First-principles data

the reaction Sn(CH3)(OH)2-OSn(OH)2CH3 + HCl (aqueous Sn–O cleavage, tin-oxo resist cluster model) (reactants plus 3 explicit H2O, preformed etchant complex conc. 1 M, incoming group attaches to the metal first) was studied in ωB97M-V/SMD//B3LYP-D4 (remark: this method missed its lab check; includes the metal's uptake of water; the metal may hold too few waters; forms with a further bridge, which can be much lower, were left out), where its electronic energy of the reactant complex relative to the separated reactants equals -99.9 kJ/mol, its electronic energy of the first transition state relative to the separated reactants (Sn-Cl forms and H transfer) equals -64.1 kJ/mol, its electronic energy of the intermediate relative to the separated reactants (with the bond whole and a new group other than water on the metal) equals -142.6 kJ/mol and its electronic energy of the product complex relative to the separated reactants equals -118.5 kJ/mol.